Calculated properties

Within DFT (PBEsol), hexagonal Ca₃Hg₃As₂P (P6̄2m) (remark: doubtful: the cell and its end members may not have kept one structure) is found to have an energy of mixing from CaHgAs and CaHgP in the P-62m structure of 0.146 meV/atom.